Calculated properties

r2SCAN meta-GGA predicts that the (101) surface plane of calcium zinc nitride Ca2ZnN2 in I4/mmm (outermost layer Ca, subsurface N, from the bulk band edges) has an ionization potential (IP) of 2.06 eV. HSE06 hybrid DFT predicts that the (11-1) surface plane of ordered CuIn0.5Ga0.5TeSe in C2 (outermost layer Cu, subsurface Te, from the bulk band edges) has an ionization potential (IP) of 5.22 eV. HSE06 hybrid DFT gives the (110) surface plane of C8H16Mn3N6O16 in P-1 (outermost layer half a layer of H, subsurface half a layer of H and OH, from the bulk band edges) an ionization potential (IP) of 5.79 eV. HSE06 hybrid DFT predicts that the (001) surface plane of Mg(ClO4)2·2H2O in C2/m (outermost layer O, subsurface Cl, from the bulk band edges) has an ionization potential (IP) of 10.29 eV. HSE06 hybrid DFT predicts that the (001) surface of BaAu2SiTe4 in I222 (ending in AuTe2 over BaSi, from the bulk band edges) has an ionization potential (IP) of 4.83 eV. HSE06 hybrid DFT gives the (01-12) surface plane of zinc iridium fluoride ZnIrF6 in R-3 (outermost layer F, subsurface 2 F, from the bulk band edges) an ionization potential (IP) of 9.43 eV. r2SCAN meta-GGA predicts that the (110) surface plane of lanthanum orthotantalate (LaTaO4) in Cmc21 (outermost layer O, subsurface La, from the bulk band edges) has an ionization potential (IP) of 6.01 eV. r2SCAN meta-GGA gives the (10-2) surface plane of caesium lanthanum sulfate (CsLa(SO4)2) in P21/c (outermost layer 2 O, subsurface O, from the bulk band edges) an ionization potential (IP) of 7.88 eV. r2SCAN+rVV10 predicts that the (100) surface plane of yttrium tin selenide Y2SnSe4 in C2/m (outermost layer half a layer of Sn, subsurface Se, from the bulk band edges) has an ionization potential (IP) of 4.60 eV. HSE06 hybrid DFT predicts that the (110) surface of BaLa2PdO5 in P4/mbm (ending in half a plane of Ba2O2 over La, from the bulk band edges) has an ionization potential (IP) of 4.27 eV. HSE06 hybrid DFT gives the (001) surface of SrCu2O2 in I41/amd (ending in half a plane of SrO2 over 2 Cu, from the bulk band edges) an ionization potential (IP) of 4.47 eV. r2SCAN+rVV10 predicts that the (10-2) surface of Rb3SmP2S8 in P21 (ending in S over 2 S, from the bulk band edges) (remark: 4f levels left out) has an ionization potential (IP) of 5.15 eV. r2SCAN meta-GGA predicts that the (001) surface plane of Ba3MgGeN4 in Pnna (outermost layer 3 Ba, subsurface 2 N, from the bulk band edges) has an ionization potential (IP) of 2.01 eV. HSE06 hybrid DFT gives the (100) surface plane of strontium zinc hafnium sulfide Sr2ZnHfS5 in Cmc21 (outermost layer half a layer of Sr2ZnHfS5, subsurface Sr2ZnHfS5, from the bulk band edges) an ionization potential (IP) of 5.53 eV. HSE06 hybrid DFT predicts that the (001) surface plane of manganese iron vanadium oxide Mn3Fe4V6O24 in P-1 (outermost layer half a layer of O, subsurface Fe, from the bulk band edges) has an ionization potential (IP) of 6.99 eV. r2SCAN meta-GGA predicts that the (01-12) surface plane of LaSc(PO4)2 in P-3m1 (outermost layer 2 O, subsurface O, from the bulk band edges) has an ionization potential (IP) of 7.99 eV. r2SCAN meta-GGA gives the (100) surface plane of lithium dihydrogen arsenate (LiH2AsO4) in Pna21 (outermost layer H (out of LiH2), subsurface O, O, As, 2 O, LiH2, LiH (out of LiH2) and O, from the bulk band edges) an ionization potential (IP) of 7.91 eV. HSE06 hybrid DFT predicts that the (100) surface plane of Sr2ZnGe2OS6 in P-421m (outermost layer S, subsurface Sr, from the bulk band edges) has an ionization potential (IP) of 7.53 eV. HSE06 hybrid DFT predicts that the (10-10) surface plane of Pr3NbO4Cl6 in P63/m (outermost layer Cl, subsurface Cl, from the bulk band edges) (remark: 4f levels left out) has an ionization potential (IP) of 9.30 eV. r2SCAN+rVV10 predicts that the (10-1) surface plane of Bi3AsS6 in P21/m (outermost layer S, subsurface Bi, from the bulk band edges) has an ionization potential (IP) of 5.69 eV. r2SCAN+rVV10 gives the (001) surface plane of thallium cadmium bromide TlCdBr3 in Pnma (outermost layer Br, subsurface Tl, from the bulk band edges) an ionization potential (IP) of 6.33 eV. HSE06 hybrid DFT predicts that the (001) surface plane of LiSrBi intermetallic in Pnma (outermost layer Li, subsurface Bi, from the bulk band edges) has an ionization potential (IP) of 2.85 eV. HSE06 hybrid DFT predicts that the (10-13) surface plane of magnetoplumbite-type strontium dodecaaluminate (outermost layer half a layer of O, subsurface SrAl, O, Al, 2 O, 2 Al (out of 3 Al) and Al2O2, from the bulk band edges) has an ionization potential (IP) of 6.75 eV. HSE06 hybrid DFT predicts that the (311) surface plane of cadmium iron oxide spinel ferrite (outermost layer half a layer of Fe, subsurface 2 O, from the bulk band edges) has an ionization potential (IP) of 6.35 eV. HSE06 hybrid DFT gives the (130) surface plane of strontium magnesium bismuth antimonide Sr2MgBiSb in Cmc21 (outermost layer Sr, subsurface Mg, from the bulk band edges) an ionization potential (IP) of 3.37 eV. r2SCAN+U gives the (001) surface plane of scandium vanadium oxide Sc2V2O7 in P-1 (outermost layer ScO, subsurface O, from the bulk band edges) an ionization potential (IP) of 4.74 eV. r2SCAN+rVV10 gives the (001) surface plane of ordered Mg0.2Hg0.8S in I-4m2 (outermost layer half a layer of Hg, subsurface S, Hg, S, Hg, S and Hg, from the bulk band edges) an ionization potential (IP) of 5.66 eV. r2SCAN meta-GGA predicts that the (001) surface of Ca2Al2SiO7 in P21 (ending in O over CaSiO, from the bulk band edges) has an ionization potential (IP) of 7.19 eV. r2SCAN meta-GGA predicts that the (010) surface plane of IrSiTe in P21/c (outermost layer Si, subsurface Te, from the bulk band edges) has an ionization potential (IP) of 5.51 eV. r2SCAN meta-GGA predicts that the (10-2) surface of GdTa3O9 in P21/m (ending in 2 O over 2 O and O, from the bulk band edges) has an ionization potential (IP) of 7.89 eV. HSE06 hybrid DFT predicts that the (11-1) surface plane of palladium(II) selenate (PdSeO4) in C2/c (outermost layer SeO2, subsurface O, from the bulk band edges) has an ionization potential (IP) of 8.19 eV. HSE06 hybrid DFT gives the (001) surface of MnAlSi in I4mm (ending in Al over Mn, from the bulk band edges) an ionization potential (IP) of 4.12 eV.